dissociation of adsorbed Co(CH2CHCH2)(CO)3 into adsorbed Co(CH2CHCH)(CO)3 and H on the Co/Si-terminated CoSi(100) surface by rev-vdW-DF2 (remark: this method puts whole depositions too far uphill) → reaction energy (each species adsorbed separately) -0.29 eV
clean (111) facet of Cu, reaction C5H7O2* + H2 → Hacac + H* at a full inhibitor layer of acetylacetone (enol) (bound by Hacac → C5H7O2* + ½ H2; 2.7 per nm²), 1.48 nm² slab cell, gas phase at 10 Pa by transition-state theory on rev-vdW-DF2//r²SCAN+rVV10 (remark: r2SCAN+rVV10 missed its lab check on layers' densities and losses) → log10 of the net rate per site in s⁻¹, ignoring competing reactions (150 °C) -3.7, log10 of the net rate per site in s⁻¹, ignoring competing reactions (250 °C) -2.5, log10 of the net rate per site in s⁻¹, ignoring competing reactions (350 °C) -1.7, log10 of the net rate per site in s⁻¹, ignoring competing reactions (450 °C) -1.1
CuAl2 (I4/mcm), substitutional Al on the Cu sublattice paired with a single Cu vacancy by DFT (r2SCAN) (remark: this method missed its lab check on diffusion in compounds) → effective formation energy (stoichiometric crystal at 300 °C) 1.45 eV
lone In atom on a substrate-free pristine InSe single layer, adatom binding site, substrate supercell of 64 atoms by r²SCAN+rVV10 (remark: the spin state depends on the k-mesh) → highest filled level relative to the vacuum (on the atom's side) -3.86 eV, lowest empty level relative to the vacuum (on the atom's side) -3.80 eV
acetone adsorbed on amorphous SiO2 with 4.1 OH per nm², undissociated, 0.69 molecules/nm² by HSE06-D3//r²SCAN+rVV10 (remark: the same calculation in r2SCAN+rVV10 missed its lab check; one small patch, and a learned potential made the glass; the surface is metastable, as it has a lower form; at best metastable, as a reacted form is lower in r2SCAN+rVV10) → adsorption energy (negative if bound) -1.21 eV
clean (0001) facet of Ru, reaction [C2H3O2]* + HfCp(NMe2)3 → NMe2* + [C2H3O2]Hf(C5H5)(NMe2)2* (HfCp(NMe2)3 = (cyclopentadienyl)tris(dimethylamido)hafnium) at a full inhibitor layer of acetic acid (bound by AcOH → C2H3O2* + ½ H2; 7.6 per nm²), 1.57 nm² surface unit cell by rev-vdW-DF2//r²SCAN+rVV10 (remark: not checked against measurements; from a constrained structure, not a true saddle) → transition-state energy (relative to the separated reactants) 5.57 eV, activation barrier (from the adsorbed state) 6.06 eV
GaAs (F-43m), ordered alloy with Al on 1 of 8 Ga sites, neutral Ga7AlAs8 cell of symmetry F-43m, in tension along [111], other stresses relaxed by DFT (r2SCAN) → transverse strain (perpendicular to the load and to [1-10], at 15% tensile strain) -1.4 %, transverse strain (perpendicular to the load and to [1-10], at 17.5% tensile strain) -1.4 %
Ni-for-Mo substitution in a freestanding 2H-phase MoSe2 monolayer by rev-vdW-DF2 (remark: such values missed their lab check) → transition level above valence band (-1/-2) 1.79 eV, transition level below conduction band (-1/-2) -0.30 eV, transition level relative to the vacuum level (-1/-2) -3.74 eV
adsorbed CH3CHOH on Mo(110) with preadsorbed Br at 5.3 atoms/nm², 1.12 nm² surface supercell by r²SCAN+rVV10//rev-vdW-DF2 (remark: the same calculation in rev-vdW-DF2 missed its lab check on clean surfaces; the layer rearranges into a higher form than its reference, and a lower one may exist) → formation energy (against CH4(g), H2O(g) and H2(g)) 1.69 eV, change in adsorption energy from the clean surface (positive if weaker) 0.66 eV
gaseous FeCl2(CO)⁻, quartet, anion of: carbonyldichloroiron by ωB97X-D3(BJ) → Hirshfeld charge on the Fe atom 0.14 e, Hirshfeld charge on each Cl atom -0.46 e, Hirshfeld charge on the carbonyl ligand -0.23 e, Hirshfeld spin population on the Fe atom 3.10, Hirshfeld spin population on each Cl atom 0.08, Hirshfeld spin population on the carbonyl ligand -0.27
the gas-phase reaction GeMe3(NiPr2) → GeMe3 + NiPr2 by CCSD(T)//PBE0-D3(BJ) (remark: not checked against measurements) → bond dissociation enthalpy at 298 K 311.6 kJ/mol
gas-phase reaction Cr(C2Me2)(CO)5 → Cr(C2Me2)(CO)4 + CO, C2Me2: 2-butyne by ωB97M-V//PBE0-D3(BJ) (remark: this method missed its lab check) → bond dissociation enthalpy at 298 K 58.2 kJ/mol, Gibbs energy of reaction at 298 K and 1 bar 14 kJ/mol, Gibbs energy of reaction at 500 K and 1 bar -16 kJ/mol, Gibbs energy of reaction at 700 K and 1 bar -46 kJ/mol
the aqueous reaction Si(OH)3(NHBH2) + HF → BH2(NH2) + SiF(OH)3, undissociated molecules at 1 mol/L in pure water, no explicit solvent by PBE0-D3(BJ)/SMD//B3LYP-D4 (remark: ωB97M-V favors borates' fluorination far too much, to judge by measurements; the continuum hydrates HF too weakly) → Gibbs energy of reaction at 25 °C -88.5 kJ/mol
2H-AlN, H interstitial, charge -1, C3v symmetry, local vibrational mode: the 2nd highest of 2 by DFT (r2SCAN) → harmonic wavenumber 1384 cm-1, harmonic wavenumber (D in place of the defect's H) 1012 cm-1
reaction Si2H6* → 2 SiH3* on Si-terminated CoSi2(111) precovered with 16.1 Si per nm², 1.12 nm² surface supercell by harmonic transition-state theory on r²SCAN+rVV10//rev-vdW-DF2 (remark: the same calculation in rev-vdW-DF2 missed its lab check on clean surfaces' barriers) → log10 of the forward rate constant in s⁻¹ (200 °C) 1.9, log10 of the forward rate constant in s⁻¹ (300 °C) 3.6, log10 of the forward rate constant in s⁻¹ (400 °C) 4.9, log10 of the backward rate constant in s⁻¹ (300 °C, per site at unit coverages) -8.8, log10 of the reaction probability per collision from the gas (300 °C) -8.7
the aqueous cleavage of the Si-N bond of Si(NH2)3-N(SiH3)2 (a cluster model of silicon nitride) by OH⁻, 3 further explicit waters, etchant at 1 mol/L, associative path by PBE0-D3(BJ)/SMD//B3LYP-D4 (remark: this method missed its lab check; ωB97M-V's Si-N barriers are far below those from measured etch rates) → Gibbs energy barrier at 25 °C (largest rise from the reactants or any minimum reached first) 64.4 kJ/mol, log10 of the Eyring rate per bond in s⁻¹ (25 °C, 1 mol/L of etchant) 1.5
gas-phase ligand exchange Ir(acac)(cod) + Si2H6 → IrH(cod) + CH3C(O)CHC(CH3)OSiH2SiH3, acac: acetylacetonate, cod: 1,5-cyclooctadiene by ωB97M-V//ωB97X-D3(BJ) (remark: not checked against measurements) → transition-state enthalpy at 298 K (relative to the separated reactants, singlet path, step 1 of 2) 10.7 kJ/mol
antipolar orthorhombic (Pbca) Hf0.5Zr0.5O2 doped with 3.12 cat.% Cd, charge-compensated by oxygen vacancies on 1.56% of the O sites, unstressed, disorder represented by a single Zr16Hf15CdO63 quasirandom cell by DFT-PBEsol (remark: not checked against measurements) → shortest edge of the pseudocubic cell 5.008 Å, middle edge of the pseudocubic cell 5.079 Å, longest edge of the pseudocubic cell 5.237 Å
SiC (P63mc), Si-site Cu impurity at the basal 90° Shockley partial dislocation with C core, 4H polytype, Burgers vector 1/3⟨1-100⟩, line along ⟨11-20⟩, glide plane (0001), core structure: glide set, with the double-period reconstruction, one defect per 12.3 Å of line by HSE06 on r²SCAN geometries (remark: the same calculation in r2SCAN missed its lab check in Si) → binding energy to the dislocation (positive if they attract, charge -1) 1.66 eV, binding energy to the dislocation (positive if they attract, charge 0) 1.70 eV, binding energy to the dislocation (positive if they attract, charge -2) 1.21 eV
reaction acac* → CH3C(O)CC(CH3)O* + H* on Al-terminated RuAl(100), acac: acetylacetonate by optB88-vdW//rev-vdW-DF2 (remark: the same calculation in rev-vdW-DF2 missed its lab check) → activation barrier from the adsorbed reactant 1.06 eV
GaN (P63mc), Si on N's site at the inversion domain boundary of the type IDB* on (10-10), charge -1 by PBEsol on r²SCAN geometries (remark: not checked against measurements) → segregation energy (on the site nearest the fault plane, negative if bound) 0.214 eV, segregation energy (on the lowest site near the fault, negative if bound) -0.012 eV
isolated neutral Ru–La diatomic system, lowest state found, impact parameter b = 0, vs. Ecm by scalar-relativistic Hartree-Fock (remark: not checked against measurements) → distance of closest approach (at 3 eV) 1.836 Å, distance of closest approach (at 10 eV) 1.641 Å, distance of closest approach (at 30 eV) 1.442 Å, distance of closest approach (at 100 eV) 1.201 Å, distance of closest approach (at 300 eV) 0.974 Å, distance of closest approach (at 1000 eV) 0.718 Å
gas-phase reaction Ni(PF3)4 → Ni(PF3)3 + PF3 by a collision-limit estimate on r²SCAN-D4//PBE0-D3(BJ) (remark: not checked against measurements) → log10 of an upper bound on the high-pressure rate constant in s⁻¹ (200 °C) 2.2, log10 of an upper bound on the high-pressure rate constant in s⁻¹ (300 °C) 5.5, log10 of an upper bound on the high-pressure rate constant in s⁻¹ (400 °C) 7.9
gas-phase reaction Si(NEt2)4 + HF → SiF(NEt2)3 + HNEt2 by r²SCAN-D4//PBE0-D3(BJ) (remark: not checked against measurements; the barrier from the reactants' complex may be much higher) → activation enthalpy at 298 K (one step, from separated reactants) 34.8 kJ/mol